DFT results

non-crystalline SiO2 carrying 4.1 OH per nm² of surface, C atom (in a molecule with no bond to the surface; bonded to 3 H and C; one of 4 alike) of intact adsorbed SiH3(NiPr2), θ = 0.69 nm⁻² by r²SCAN ΔSCF on r²SCAN+rVV10 geometries (remark: not checked against measurements; one small patch, and a learned potential made the glass; the surface is metastable, as it has a lower form; at best metastable, as a reacted form is lower) -> C 1s core-electron binding energy shift (ΔCEBE) relative to C bound to 3 H and C in an isolated SiH3(NiPr2) molecule 0.18 eV, C 1s chemical shift in the initial-state approximation, referenced to carbon bonded to 3 H and one C in the free SiH3(NiPr2) molecule 0.76 eV, ΔBE_final-state(C 1s) vs. C bonded to 3 H and C in SiH3(NiPr2)(g) -0.58 eV
pristine Ru(0001), C atom (in C5H7CuO2; bonded to H and 2 C, and to Ru of the surface) of the adsorbed product of the step Cu(acac)2 → Cu(acac)* + acac*, θ = 0.99 nm⁻² by RPBE ΔSCF on r²SCAN+rVV10 geometries (remark: not checked against measurements; the product may have lower forms) -> carbon 1s core-electron binding energy shift (ΔCEBE) from C bonded to 4 H in gaseous CH4, after addition of the work function of the surface without adsorbate -1.92 eV